Computed values

Task: estimate the r²SCAN+rVV10 result for Mg and Ti co-doped wurtzite GaN (16.7% and 16.7% of cation sites, respectively) (zero external stress, random alloy modelled by one Ga32Mg8Ti8N48 SQS, no domain walls) (remark: this method missed its lab check).
Answer: piezoelectric charge coefficient (d33) 5.9 pm/V, piezoelectric charge coefficient (d31) -2.5 pm/V, piezoelectric charge coefficient (d15) -2.9 pm/V and film piezoelectric modulus d33,f under substrate clamping, along c 3.96 pm/V

Task: estimate the PBEsol on r²SCAN geometries result for vacancy-mediated Si diffusion in tantalum carbide TaC in Fm-3m (Ta-site substitutional–vacancy pair, vacancy also on the Ta site) (remark: not checked against measurements).
Answer: binding energy of the solute–vacancy pair (positive values mean binding) 0.09 eV

Q: What does r²SCAN with half a core hole give for an O atom (neighbours Zn at 1.86 Å (which has 3 O), Ga at 1.87 Å (4 O), Ga at 1.91 Å (4 O); 2.46 Å from the defect) at an O vacancy (charge 0; the missing O was bonded to 2 Ga and 2 Zn; nearest metals Ga at 1.4 Å, Zn at 1.6 Å, Zn at 2.3 Å, Ga at 2.4 Å and Zn at 3.5 Å) in amorphous InGaZnO4 (1 eV broadening, energy scale calibrated to ZnO's measured peak) (remark: such values missed their lab check; a learned potential made the glass)?
A: The O K-edge absorption onset at a cross section of 0.25 Mb is 532.64 eV, the centre of gravity of the oxygen K-edge X-ray absorption spectrum over 528–548 eV is 539.11 eV, the energy of the 1st of 3 peaks in the oxygen K-edge X-ray absorption spectrum is 535.9 eV, the O K-edge absorption peak energy (2nd of 3 peaks) is 539.6 eV and the oxygen K-edge NEXAFS peak position (3rd peak out of 3) is 543.8 eV.

Task: estimate the ωB97M-V/C-PCM//B3LYP-D4 result for OH⁻-induced Si–N bond scission at the Si(NH2)2-NH unit of the silicon nitride model ring Si(NH2)2NH(SiH2NH) in water (3 added explicit waters, c(etchant) = 1 mol/L, along the associative path) (remark: this method missed its lab check; the change with temperature is unreliable; ωB97M-V's Si-N barriers are far below those from measured etch rates).
Answer: log10(k_Eyring/s⁻¹) per bond at 80 °C with 1 mol/L etchant 3.4

Q: What does LAK with a full core hole on r²SCAN geometries give for the O atom (of those within 4 Å) whose 1s level changes most at an O vacancy (charge +2) in amorphous In-Ga-Zn oxide (In:Ga:Zn = 3:1:1) (remark: such values missed their lab check; a learned potential made the glass; some sites aren't minima in HSE06; some sites include a lasting rearrangement of the glass)?
A: The defect-induced shift of the O K-edge XANES centroid for the same atom (mean of 16 sites) is -0.06 eV, the O K-edge XANES centroid shift vs. the same atom without the defect (min of 16 sites) is -0.32 eV, the O K-edge absorption centroid shift relative to the same atom without the defect, maximum over 16 sites is 0.22 eV, the O K-edge NEXAFS centroid shift scatter (1σ, N = 16 sites) is 0.17 eV, the ⟨ΔE_centroid⟩ (O K-edge XAS, same atom with defect minus without, mean over the 3 sites bonded to 2 In and 1 Ga) is -0.07 eV and the shift of the centroid of the O K-edge absorption (relative to the same atom without the defect, mean over the 3 sites where it's bonded to 3 In) is -0.20 eV.

Task: estimate the PBEsol on r²SCAN geometries result for gallium on the silicon sublattice at the (110) stacking fault in tungsten silicide WSi2 in I4/mmm (R = 1/4[1-11]) (remark: not checked against measurements).
Answer: segregation energy at the site closest to the fault plane (negative = bound) -0.141 eV

Q: What does DFT-r2SCAN give for an O atom (neighbours In at 2.06 Å (which has 5 O), In at 2.13 Å (6 O), In at 2.15 Å (5 O); 2.97 Å from the defect) at an O vacancy (charge +2; the missing O was bonded to 1 In and 2 Ga; nearest metals In at 2.1 Å, Ga at 2.6 Å, Ga at 2.7 Å, Zn at 3.2 Å and In at 3.3 Å) in amorphous In-Ga-Zn-O (In:Ga:Zn = 2:1:1) (remark: not checked against measurements; a learned potential made the glass; without the cell's charged background, about 0.2 eV higher per unit of positive charge; with the core hole its sign may differ)?
A: The O 1s binding energy shift without final-state effects, relative to the O average in the defect-free film is -0.87 eV and the initial-state O 1s core-level binding energy shift relative to the same atom in the defect-free structure is -1.05 eV.

Q: What does DFT-r2SCAN give for dissolved Mn in ZrN in Fm-3m (rich limits set by the pure elements or spontaneous vacancies, ignoring other compounds) (remark: this method missed its lab check)?
A: The activation energy for N-vacancy-mediated diffusion at equilibrium under Zr-rich conditions, referenced to the most stable site is 4.49 eV and the equilibrium activation energy Q for diffusion via N vacancies in the N-rich limit, measured from its lowest-energy site is 11.14 eV.

Q: What does r²SCAN molecular dynamics give for one impact of a neutral 12 eV He atom on clean Si(100) surface with the p(2×2) buckled-dimer reconstruction (normally incident, aimed 1.79 Å from a top-layer Si atom and 0.84 Å from one 1.4 Å deep, substrate temperature 0 K, depths relative to the highest substrate atom, negative above it) (remark: one trajectory, not a mean)?
A: The projectile depth at 0.5 fs is -2.42 Å, the projectile depth at 3.3 fs is -1.77 Å, the projectile depth at 6 fs is -1.12 Å, the projectile depth at 8.9 fs is -0.48 Å, the projectile depth at 11.9 fs is 0.15 Å and the projectile depth at 15.2 fs is 0.74 Å.

Q: What does B2GP-PLYP-D3(BJ)//ωB97X-D3(BJ) give for the gas-phase dissociative ionization e⁻ + TeMe(SiH3) → Te(SiH3) + CH3⁺ + 2 e⁻ (remark: not checked against measurements)?
A: The thermochemical threshold Eth(0 K) is 11.91 eV.

Task: estimate the ωB97M-V//ωB97X-D3(BJ) result for loss of neutral NH2 from gas-phase B(NH2)⁺ to give B⁺ (remark: not checked against measurements).
Answer: dissociation energy (T = 0 K) 4.91 eV

Task: estimate the ωB97X-D3(BJ) result for the reactant complex of the gas-phase reaction HfCpCl3 + HOSiH2OSiH2OH → Hf(OSiH2OSiH2OH)CpCl2 + HCl (singlet; path: proton relay through the neighboring OH; second reactant: a molecular model of a pair of neighbouring silanols; surface modeled: silica).
Answer: Mayer bond order of the new H–Cl bond made by the reaction 0.03, r_H–O (bond formed during the reaction) 3.00 Å and Mayer bond order of the new H–O bond made by the reaction 0.00